Calculations on CsAlSi (space group P4/nmm) with r2SCAN+rVV10 yield an interband contribution to ε_2 at 3 eV of 18 and an interband contribution to ε_2 at 5 eV of 6.0. Calculations on Tl4Ni7(PO4)6 (space group Cm, No. 8) with r2SCAN+U yield a valence-band separation E_v1 − E_v2 within the VBM spin channel of 0.01 eV. Calculations on V5CrGa2 (space group I4/mmm, No. 139) with DFT (r2SCAN) yield a formation energy from the elements of -0.2 eV atom⁻¹. With DFT (r2SCAN), we obtain for Sc8ZrN6 (space group R-3) a mean atoms-in-molecules (AIM) basin volume for Sc of 12.1 Å3, a mean atoms-in-molecules (AIM) basin volume for Zr of 11.8 Å3 and a mean atoms-in-molecules (AIM) basin volume for N of 14.4 Å3. With r2SCAN+rVV10, we obtain for Ba2MgAsP (space group Cmc21) a m_e*[100] of 0.24 m0, an electron effective mass along the c axis of 0.76 m0 and an electron effective mass along b of 0.97 m0. With DFT (r2SCAN), we obtain for CsSb4F13 (space group I-4, No. 82) a formation energy from the elements of -2.6 eV atom⁻¹. Calculations on Sc5InGa2 (space group I4/mcm, No. 140) with DFT (r2SCAN) yield a saturation magnetisation μ_0M_s of 0.086 T and a P(E_F) of 14 %. Calculations on SrAgSi2 (space group Cmcm, No. 63) with DFT (r2SCAN) yield a color coordinate L* of 71, a CIELAB a* (+ red, − green) of 1, a CIE 1976 b* coordinate of 2 and a CIE 1976 a,b chroma of 3. With DFT (r2SCAN), we obtain for SrLaPd4In2 (space group P-6m2, No. 187) a formation energy from the elements of -0.8 eV atom⁻¹. Calculations on Sr2As3 (space group Pnna, No. 52) with r2SCAN+rVV10 yield a ρλ product along the least favorable axis of 307 ×10⁻¹⁶ Ω m². With r2SCAN+rVV10, we obtain for In2Ga3As3S3 (space group Pmm2) a ratio of bulk modulus to shear modulus of 2.01, a v_l of 4.02 km/s, a transverse sound velocity of 2.20 km/s, an average sound velocity of 2.45 km/s, a Debye temp. of 252 K and a minimum lattice thermal conductivity of 0.56 W/m·K. Calculations on TiTa2V2B6 (space group Cmmm, No. 65) with DFT (r2SCAN) yield an average volume per atom of 10 Å3/atom.